crystal; symmetry; functional; mixing energy relative to VW3 and NbW3 in the Fm-3m structure [meV atom⁻¹]
NbV2W9; #71; HSE06; 8.818